First-principles data

[r2SCAN meta-GGA] AgCrO4 in Cmcm: E_form = -1.22 eV/atom
[r2SCAN+rVV10] barium bismuth antimonide (Ba2BiSb2) in Immm: E_form = -1.02 eV/atom